Q: What does SevenNet-0 (machine-learned potential) give for cubic Cd6 O8 Ti1 (Fm-3m)?
A: The frequency of the lowest Γ-point optical mode (negative values denote imaginary frequencies) is 53.11 cm^-1.

Q: What does DFT-HSE06 give for tetragonal Cs1 I6 Rb1 Sn1 (P4/nmm) (remark: doubtful: it includes the strain energy of another functional's geometry)?
A: The E − E(F-43m ordering) is -0.899 meV atom⁻¹.

Task: estimate the DFT-r2SCAN result for orthorhombic C1 Ta2 Zr1 (Cmmm).
Answer: E_f -0.5 eV/atom

Q: What does HSE06+D3(BJ) give for V2Pt2S6TeSe (P1) (spins ferromagnetic)?
A: The E_f is -0.7 eV/atom.

Task: estimate the M06-SX result for trigonal Ba1 Ir1 O6 Pt1 (P312) (-0.5% biaxial strain parallel to (0001)).
Answer: net magnetic moment μ 0.3 μB per atom

Task: estimate the PET-OMat-S (machine-learned potential) result for CoPd4Zn (P4/mmm).
Answer: atomic volume 14 Å³/atom

Q: What does GW (G0W0@PBEsol) give for orthorhombic Ba1 H4 O4 P2 (Ccce) (+1% strain along the [001] axis, no transverse cell relaxation)?
A: The theoretical direct band gap is 7.692 eV.

Q: What does rVV10 give for triclinic C3H7PO2 (P-1) (under an applied pressure of 2 GPa) (remark: doubtful)?
A: The average electron effective mass is 4.76 m_0.